Relaxed structures from a DFT study of interstitial O near the interface of amorphous Al2O3 on amorphous InGaZnO4

They can include metastable forms and reference structures, such as a clean host or a free molecule. Learned potentials proposed many of the starting structures, and made any amorphous part.

A periodic cell (Al104Ga40In40O317Zn40), relaxed in HSE06:
541
Lattice="11 11 0 -11 11 0 0 0 25.6374" pbc="T T T"
Ga -2.643 3.723 0.234
O -3.429 9.433 0.204
O 7.581 9.47 0.24
O 0.258 9.91 0.211
O 0.241 20.896 0.211
O 5.598 7.23 0.398
In 2.58 3.968 0.474
Ga -2.962 14.319 0.504
In 2.588 14.961 0.455
O -5.281 7.187 0.647
Zn -4.215 11.129 0.596
Zn -7.479 11.572 0.625
Zn 3.529 11.567 0.644
O -2.855 16.163 0.584
Zn 6.865 11.224 0.651
In -7.393 7.548 1.044
In 3.55 7.5 1.04
In -1.598 9.07 1.042
Ga -5.208 16.401 0.951
O -2.024 5.309 1.059
In -0.06 6.125 1.121
O 1.392 7.701 1.073
O -4.906 14.171 1.109
Ga 5.684 16.303 1.071
O 1.424 18.771 1.123
In -1.589 20.091 1.071
O 3.911 5.373 1.233
O 5.807 14.237 1.194
O 3.825 16.417 1.254
In 0.076 17.195 1.261
O 3.335 9.822 1.548
O -1.901 2.675 1.596
Zn 0.003 2.874 1.588
O -7.644 9.835 1.559
O -7.863 13.238 1.622
O 3.037 13.231 1.627
Zn 0.028 13.893 1.61
O -1.836 16.287 1.589
O 0.418 0.936 1.707
O 0.411 11.944 1.717
O -1.867 13.571 1.719
Zn -9.529 9.732 1.799
Zn 1.46 9.665 1.798
O 0.942 4.462 2.161
O 0.943 15.467 2.225
O -5.195 11.28 2.304
O 5.801 11.291 2.33
O -1.34 7.516 2.503
O -2.177 10.526 2.505
O 8.818 10.59 2.496
Ga -5.162 13.089 2.55
Ga 5.814 13.112 2.578
O -1.318 18.636 2.595
O -4.629 16.659 2.826
O -4.625 5.572 2.863
Zn -2.563 5.782 2.903
O 4.29 7.72 3.027
O -6.695 7.718 3.059
Ga -0.62 11.293 3.075
Ga 10.386 11.315 3.084
Zn -2.555 16.972 3.27
In -6.705 9.887 3.438
In 4.274 9.894 3.426
Ga -8.113 13.041 3.416
Ga 2.839 13.031 3.429
Zn -2.147 2.867 3.495
O 0.421 9.712 3.474
O 0.463 20.777 3.512
Zn -2.118 13.868 3.616
O 1.079 6.712 3.67
O 1.067 17.726 3.676
O -3.816 13.037 3.807
O 7.175 13.048 3.814
O -6.354 13.698 3.84
Ga 1.379 4.873 3.941
Ga -0.247 7.965 3.93
O 4.599 13.663 3.887
Zn -5.967 15.699 3.929
Zn 5.005 15.674 3.991
Ga 1.376 15.878 3.996
Ga -0.191 19.049 3.988
In -3.585 10.898 4.147
In 7.39 10.908 4.133
O 2.9 11.347 4.098
O -8.038 11.372 4.113
O -1.708 4.556 4.25
Zn 2.886 7.127 4.237
Zn 2.897 18.127 4.249
In -4.977 7.335 4.288
In 5.976 7.342 4.306
O 1.679 3.009 4.354
O -4.956 9.392 4.393
O 6.027 9.388 4.387
O 1.664 14.013 4.408
O -1.633 15.511 4.419
O -0.867 1.476 4.483
O 3.241 5.192 4.536
O -0.859 12.435 4.5
O 3.225 16.196 4.57
O -3.109 6.914 5.028
Zn -9.329 10.239 5.045
Zn 1.616 10.175 5.017
O -3.123 17.87 5.028
O -8.024 8.835 5.122
O 2.986 8.829 5.111
O -2.241 10.079 5.541
O 8.755 10.066 5.506
Ga -5.278 13.414 5.494
Ga 5.686 13.398 5.517
O -4.798 15.213 5.511
O 6.166 15.197 5.535
Zn 0.142 2.97 5.665
O -0.366 8.104 5.723
Zn 0.099 14.012 5.685
O -0.367 19.115 5.778
O 0.875 4.916 5.855
In -2.755 5.015 5.947
O -4.423 11.878 5.935
O 6.562 11.87 5.935
O 0.886 15.942 5.907
O -5.945 6.846 6.12
O 5.056 6.853 6.143
In -2.755 15.962 6.059
In 2.806 4.039 6.345
In 2.79 15.03 6.384
In 9.78 11.547 6.476
In -1.21 11.553 6.51
In -2.33 8.232 6.587
O -6.849 13.33 6.563
O 4.124 13.314 6.597
In -2.336 19.237 6.601
Zn 0.291 6.541 6.705
O -10.172 10.749 6.726
O 0.843 10.739 6.724
Zn 0.278 17.546 6.759
In -7.132 8.304 6.931
In 3.851 8.31 6.935
O -1.256 2.602 7.032
O -1.3 13.622 7.042
Zn 2.71 11.946 7.126
Zn -8.248 11.962 7.133
O 1.502 2.549 7.178
O 1.467 13.551 7.201
O -6.853 10.405 7.297
O 4.149 10.401 7.295
Zn -5.367 5.402 7.383
O -1.589 6.303 7.365
Zn -5.382 16.43 7.422
O -1.62 17.311 7.405
O 1.737 7.703 7.607
O 1.733 18.708 7.623
In -4.62 10.822 7.669
In 6.367 10.822 7.671
O -3.563 4.441 7.778
O -3.939 8.817 7.814
O 7.062 8.817 7.819
Ga 0.824 9.313 7.924
O -3.609 15.434 7.861
Ga 0.825 20.323 7.921
O 3.985 4.498 7.984
O 3.994 15.493 8.008
O 8.441 11.426 8.133
O -2.553 11.423 8.167
In -2.912 13.551 8.546
In 8.09 13.558 8.492
O -0.864 9.052 8.641
Ga -6.575 13.736 8.552
Ga 4.412 13.718 8.57
O -4.918 12.884 8.651
O 6.085 12.895 8.659
O -0.864 20.066 8.657
In 0.257 3.019 8.817
In 0.244 14.026 8.839
Zn -2.429 5.508 9.006
O -6.804 8.336 9.024
O 4.195 8.341 9.029
O -7.662 12.189 9.126
O 3.329 12.17 9.119
Zn -2.452 16.513 9.069
Ga -7.113 10.232 9.189
Ga 3.885 10.235 9.186
O -5.088 6.114 9.274
O 5.903 6.136 9.308
O -9.023 9.786 9.355
O 1.975 9.774 9.357
O -0.03 12.086 9.539
O -0.024 1.097 9.561
O -1.565 3.778 9.622
Zn 2.268 7.613 9.585
In -4.708 8.139 9.645
Zn 2.257 18.604 9.586
In 6.29 8.159 9.667
O -1.556 14.794 9.653
O -5.301 10.387 9.782
O 5.7 10.392 9.781
O 1.692 3.905 9.998
In -1.629 10.926 10.006
In 9.376 10.914 9.961
O 1.67 14.9 10.033
Ga -1.009 7.902 10.144
O -2.663 7.047 10.22
Zn -9.328 11.513 10.179
Zn 1.667 11.513 10.16
O -2.672 18.073 10.247
Ga -1.009 18.914 10.167
Ga 4.713 5.304 10.418
O 0.5 6.933 10.389
O -6.466 14.45 10.366
O 4.509 14.435 10.382
Ga 4.697 16.294 10.367
O 0.486 17.926 10.398
Zn -4.867 12.236 10.555
Zn 6.14 12.236 10.566
O -2.911 12.502 10.602
O 8.093 12.474 10.588
O 3.224 6.446 10.784
O 3.22 17.431 10.766
Ga 2.883 3.024 11.175
Ga 2.863 14.024 11.212
O -1.244 9.364 11.311
O -1.243 20.388 11.32
In 1.239 5.35 11.59
In 1.184 16.327 11.617
In -1.818 2.826 11.716
O -8.822 12.439 11.743
O 2.183 12.41 11.735
In -1.809 13.834 11.77
O -5.113 8.485 11.939
O -7.627 9.368 11.863
O 3.379 9.367 11.892
O -5.552 5.932 12.024
Zn -3.456 6.257 11.966
Ga -6.779 7.52 11.984
Ga 4.228 7.534 12.014
O 5.893 8.5 11.961
Zn -3.454 17.28 12.001
O 5.447 5.946 12.065
O -0.058 3.712 12.165
O -5.756 12.217 12.233
O 5.269 12.227 12.258
O -0.053 14.687 12.268
O -2.861 4.509 12.406
Zn -6.015 10.33 12.416
O -2.894 15.516 12.397
O 2.867 4.271 12.493
Zn 4.979 10.345 12.451
O 2.839 15.271 12.528
O -0.845 1.153 12.848
O -0.863 12.074 12.798
Ga 0.98 1.309 13.127
Ga -1.201 8.917 13.111
Ga 0.96 12.245 13.093
Ga -1.206 19.941 13.12
O -2.708 7.748 13.199
O -2.704 18.764 13.218
O 0.546 8.249 13.435
Ga -8.716 9.121 13.354
Ga 2.283 9.102 13.378
Zn 4.358 15.906 13.441
O 0.545 19.286 13.439
Zn 4.341 4.912 13.478
O 3.275 7.341 13.544
O 3.271 18.354 13.519
O 0.574 16.619 13.645
O 0.617 5.583 13.658
Ga -5.066 13.035 13.689
Ga 5.94 13.049 13.723
Ga -4.319 8.424 13.754
Ga 6.688 8.442 13.782
O -3.213 13.174 13.764
O 7.794 13.194 13.821
Al 0 3.987 13.911
O -9.455 10.771 13.948
O 1.526 10.731 13.968
O -5.13 14.832 14.026
O 5.885 14.854 14.021
Al -3.231 4.06 14.072
O -4.763 10.174 14.062
O 6.245 10.192 14.082
Al 0.072 14.992 14.059
Al -3.248 15.052 14.062
O 1.035 13.534 14.342
O 1.031 2.645 14.365
O -1.499 9.919 14.599
O 9.483 9.935 14.608
Al 0.66 6.952 14.667
Al 0.643 17.981 14.662
In -1.698 12.053 14.792
In 9.299 12.057 14.824
O -1.554 14.796 14.83
O -1.513 3.865 14.851
O -3.526 5.571 15.044
O -3.527 16.575 15.035
O -7.895 9.223 15.119
O 3.114 9.218 15.138
O -5.252 7.597 15.212
O 5.749 7.604 15.231
Al -7.355 7.495 15.331
O 4.148 5.7 15.391
Al 3.654 7.504 15.367
O -5.69 12.443 15.367
O 5.318 12.452 15.4
O 4.132 16.689 15.354
O -0.798 7.206 15.603
O -0.802 18.235 15.617
Al -9.047 10.436 15.692
Al 1.953 10.412 15.722
Al -4.828 10.919 15.662
Al 6.184 10.93 15.686
O 1.977 17.761 15.743
Al -5.166 5.658 15.828
O 1.986 6.758 15.76
Al -5.15 16.684 15.845
O 3.077 3.425 15.885
O 3.083 14.395 15.867
Al -1.153 8.945 16.047
Al 1.4 2.552 16.132
Al -2.359 6.47 16.072
Al 1.419 13.515 16.096
O 0.673 15.26 16.095
Al 2.457 16.04 16.095
Al -2.366 17.488 16.064
Al -1.177 19.968 16.073
Al 2.497 5.075 16.182
O -3.186 11.295 16.201
O 7.822 11.296 16.238
O -8.769 12.016 16.315
O 2.249 11.991 16.339
O -0.467 1.883 16.432
O 0.715 4.278 16.428
O -2.796 8.231 16.376
O 8.181 8.242 16.361
O 0.467 9.623 16.422
O -0.46 12.864 16.45
Al -6.397 13.756 16.418
O 0.459 20.659 16.381
Al 4.585 13.734 16.468
Al -1.164 14.568 16.65
Al -1.16 3.574 16.693
O -5.478 9.735 16.781
O 5.53 9.751 16.79
O -5.233 15.085 16.78
O 5.743 15.079 16.794
Al -4.487 8.204 16.914
Al 6.503 8.22 16.94
O -2.087 5.12 17.206
O -2.91 13.776 17.198
O 8.072 13.781 17.232
O -2.065 16.125 17.178
O -7.049 7.651 17.287
O 3.997 7.674 17.339
O -4.35 6.379 17.352
O -4.324 17.38 17.368
Al -3.716 4.286 17.63
Al -3.686 15.286 17.606
O 2.714 10.138 17.695
O -8.29 10.153 17.669
Al -6.824 9.299 17.825
Al -3.106 12.131 17.755
Al 7.881 12.135 17.794
O 2.609 5.252 17.946
Al 4.212 9.337 17.878
O -6.711 12.911 17.915
O 2.518 16.207 17.862
O 4.27 12.901 17.979
O 1.526 2.535 18.124
Al 1 9.545 18.146
Al -8.379 12.043 18.149
O 1.533 13.576 18.073
Al 0.968 20.562 18.091
Al 2.616 12.03 18.185
Al 2.731 17.867 18.336
O -0.73 3.472 18.537
Al 1.115 4.329 18.498
Al 2.838 6.898 18.463
O -0.692 14.498 18.488
O -0.824 20.055 18.546
O 1.413 7.904 18.623
O -0.782 9.069 18.618
O -4.52 11.513 18.625
Al -0.125 12.785 18.625
Al 1.151 15.297 18.634
O 1.37 18.932 18.573
Al -0.125 1.777 18.698
O -4.279 8.479 18.694
O 6.748 8.497 18.71
O 6.472 11.532 18.668
O -1.682 11.791 18.73
O 9.319 11.782 18.75
O 0.86 11.217 18.822
O 0.074 5.734 18.864
O -10.154 11.17 18.858
O 0.107 16.725 18.891
Al -3.804 6.772 19.128
Al -3.794 17.805 19.132
Al -1.56 5.023 19.237
Al -1.547 16.014 19.23
O -3.545 4.728 19.333
O -2.077 6.816 19.338
Al -0.315 7.407 19.28
O -3.493 15.652 19.316
O -2.063 17.797 19.337
Al -0.313 18.407 19.279
Al -5.899 12.47 19.444
Al 5.085 12.444 19.521
O -6.469 9.323 19.608
O 4.571 9.466 19.608
Al -1.536 10.293 19.649
Al 9.472 10.265 19.638
Al -4.637 9.942 19.765
Al 6.351 9.937 19.826
O -7.661 11.847 19.861
O 3.329 11.815 19.95
O 3.462 17.726 19.944
O 3.546 6.741 20.089
O 1.809 4.268 20.312
O 6.022 6.314 20.347
O -5.058 6.384 20.332
O 1.889 15.248 20.335
O 0.433 12.939 20.447
O -5.04 13.759 20.418
O 5.939 13.841 20.421
O 0.391 1.866 20.488
O -3.03 10.144 20.477
O 7.996 10.126 20.497
Al -6.163 7.755 20.719
O 1.903 9.712 20.749
Al -10.068 11.157 20.74
Al 0.926 11.224 20.707
Al -4.796 15.548 20.722
Al 6.142 15.639 20.77
O -8.956 9.733 20.85
Al -7.266 10.437 20.928
O -5.45 11.314 20.852
O -1.244 4.68 20.966
O 0.057 7.44 21.01
Al 3.625 10.27 20.961
O 5.697 11.394 20.963
O -1.213 15.677 20.965
O 0.101 18.442 21.004
Al 2.917 5.43 21.066
Al 4.959 7.518 21.148
O -0.623 10.439 21.099
Al 2.954 16.47 21.064
O -0.586 21.307 21.087
Al 1.25 3.014 21.42
O -4.813 8.76 21.436
O 6.227 8.78 21.477
Al 1.303 14.017 21.467
O 4.34 4.516 21.648
Al 1.589 8.167 21.733
Al 6.619 12.754 21.718
O 4.381 15.574 21.659
Al 0.055 5.757 21.813
Al -4.421 12.611 21.771
Al 0.069 16.759 21.833
Al 1.652 19.146 21.766
O 3.563 8.516 21.949
O -7.384 8.249 21.987
O 1.835 6.32 22.148
Al -3.422 9.596 22.105
Al 7.627 9.612 22.133
O -2.78 13.303 22.166
O 8.249 13.351 22.231
O 1.843 17.292 22.156
O -3.84 4.83 22.301
O -3.828 15.83 22.252
Al -2.144 4.181 22.419
O -8.375 13.371 22.394
Al -2.158 15.174 22.384
O 1.004 11.446 22.513
O 2.687 13.454 22.485
O 0.484 4.004 22.632
O -10.047 11.385 22.556
O -7.166 10.912 22.737
O 3.851 10.958 22.732
O 0.532 15.028 22.654
Al -6.935 14.257 22.839
Al -0.414 10.243 22.86
Al 4.149 14.328 22.891
Al -0.414 21.17 22.875
O 5.056 6.785 22.966
O -1.961 9.068 22.974
O -4.034 11.073 22.965
O -1.947 20.017 23.011
O -1.206 5.948 23.081
O 7.172 11.137 23.095
O -5.454 13.319 23.062
O 5.584 13.271 23.11
O -1.203 16.909 23.115
O 0.737 8.854 23.255
Al -8.576 11.816 23.282
Al 2.458 11.861 23.28
O 0.743 19.795 23.279
Al -4.576 16.813 23.531
O -5.959 6.474 23.622
Al -6.859 7.927 23.613
Al 4.124 8.183 23.575
Al 5.389 11.041 23.628
Al -4.432 5.741 23.705
Al -1.72 7.46 23.741
Al -5.67 10.842 23.685
Al 8.5 12.454 23.773
Al -2.26 12.735 23.769
Al -1.752 18.403 23.794
O -1.006 11.522 24.15
O -1.674 14.472 24.073
O -3.498 18.149 24.114
O -1.698 3.597 24.178
O -3.414 7.137 24.173
O -5.644 9.14 24.238
O 5.406 9.29 24.178
O 9.936 11.464 24.162
Al 0.077 3.914 24.306
Al 0.05 14.953 24.316
O -7.11 14.294 24.612
O 2.842 8.085 24.726
O 4.079 14.481 24.651
O -4.839 15.622 24.816
O 2.828 19.051 24.751
O -8.894 11.511 24.947
O 2.127 11.556 24.941
Al -5.367 13.7 24.896
Al 1.029 8.402 24.984
Al 5.722 13.684 25.049
Al 1.035 19.384 25.008
O -4.331 4.577 25.087
Al 6.566 8.307 25.094
O -3.51 12.899 25.06
O 0.991 5.109 25.21
O -0.742 7.665 25.215
Al -4.449 8.191 25.151
O -5.82 11.817 25.184
O 5.189 11.855 25.224
O 7.492 12.958 25.173
O 0.533 2.542 25.305
O 0.537 13.579 25.328
O 0.953 16.128 25.27
O -0.774 18.616 25.28
Al 0.388 0.727 25.446
Al 0.423 11.748 25.474
